DFT results

When orthorhombic CrCo2 (010) in No. 63 (6.4 Å slab) is calculated with GGA-PBEsol, the work function φ is 5.19 eV.
We ran GGA-PBEsol on a thin (101)-oriented layer of Ta3WRu2 (approximately 9 Å thick, {310} in cubic notation) and found that its work function φ is 4.36 eV.
When orthorhombic Nb2Pt3 (001) in No. 71 (21.2 Å slab) is calculated with vdW-DF3-opt1, the work function φ is 5.46 eV.
When tetragonal AgCuTeO (100) in No. 129 (5.6 Å slab) is calculated with SG4, the work function φ is 4.85 eV.
When the (11-20) surface of FeIr2Pd in R3m (5.4 Å film) is calculated with GGA-PBEsol, the work function φ is 5.03 eV.
We ran SG4 on tetragonal Y4SiGeS2 (100) in No. 119 (11.3 Å slab) and found that its work function φ is 3.66 eV.
We ran r2SCAN meta-GGA on the (100) surface of Mg3Au2Zn2 in Cmmm (10.1 Å film) and found that its work function φ is 4.14 eV.
We ran r2SCAN meta-GGA on cubic HfPtNiIn (110) in No. 216 (9.0 Å slab) and found that its work function φ is 4.24 eV.
When the (001) surface of WTaAs3 in C2/m (8.0 Å film) is calculated with GGA-PBEsol, the work function φ is 4.55 eV.
We ran HSE12s on the (110) surface of TaTcIrAl in F-43m (6.5 Å film) and found that its work function φ is 4.66 eV.
We ran rMS-RPBEl on tetragonal Fe5Al4Si (101) in No. 123 (11.0 Å slab) and found that its work function φ is 3.95 eV.
When cubic ZrCu2Zn (110) in No. 225 (4.3 Å slab) is calculated with HSE06 hybrid DFT, the work function φ is 3.99 eV.
When tetragonal V5GaGe2 (101) in No. 140 (4.3 Å slab) is calculated with GGA-PBEsol, the work function φ is 4.19 eV.
When orthorhombic Ru3NiAl6 (010) in No. 38 (4.3 Å slab) is calculated with GGA-PBEsol, the work function φ is 4.73 eV.
When monoclinic La8Al2Ge (001) in No. 12 (6.7 Å slab) is calculated with DFT-LDA, the work function φ is 3.27 eV.
We ran r²SCAN+rVV10 on trigonal PtNi3Cu2Al4 (11-20) in No. 156 (6.0 Å slab) and found that its work function φ is 4.76 eV.
When tetragonal RuIr3 (110) in No. 123 (7.6 Å slab) is calculated with mBEEF, the work function φ is 5.61 eV.
We ran HSE06 hybrid DFT on a freestanding sheet of AuSb2S2 and found that its work function φ is 4.56 eV.
We ran r2SCAN meta-GGA on hexagonal PdNi5 (11-20) in No. 187 (6.3 Å slab) and found that its work function φ is 4.52 eV.
We ran GGA-PBEsol on tetragonal VNi2Al (110) in No. 123 (7.5 Å slab) and found that its work function φ is 4.69 eV.
When the (110) surface of Ag4SbSe4 in C2/m (11.0 Å film) is calculated with GGA-PBEsol, the work function φ is 5.33 eV.
When a thin (001)-oriented layer of Zr4NbC4 (thickness: approx. 9 Å, indexing: ordered cell, substitution: Si for outermost C) is calculated with HSEsol, the work function φ is 4.55 eV.
When orthorhombic Sc2MnRh3 (100) in No. 65 (4.4 Å slab) is calculated with r²SCAN+rVV10, the work function φ is 4.16 eV.
We ran GGA-PBEsol on tetragonal CaCo2Si2 (100) in No. 139 (5.8 Å slab) and found that its work function φ is 4.16 eV.
When the (11-20) surface of Sc2TeS in P63/mmc (3.8 Å film) is calculated with r²SCAN+SOC, the work function φ is 3.77 eV.
We ran HSE06 hybrid DFT on rhombohedral Mg4Pd3Au (11-20) in No. 166 (6.7 Å slab) and found that its work function φ is 4.07 eV.
We ran vdW-DF on monoclinic CoTi2S4 (010) in No. 12 (6.6 Å slab) and found that its work function φ is 4.72 eV.
We ran DFT-LDA on the (100) surface of Pd3In2Sb in Cmcm (12.2 Å film) and found that its work function φ is 4.39 eV.
We ran r2SCAN meta-GGA on tetragonal Ta3B2 (101) in No. 127 (7.2 Å slab) and found that its work function φ is 3.84 eV.
We ran HSE06 hybrid DFT on the (100) surface of LiO3 in Imm2 (4.1 Å film) and found that its work function φ is 5.82 eV.
When the (001) surface of K2IrBr6 in C2/m (11.9 Å film) is calculated with GGA-PBEsol, the work function φ is 5.78 eV.
We ran HSE03+SOC on the (100) surface of SrCaSi4 in I-4m2 (6.5 Å film) and found that its work function φ is 3.56 eV.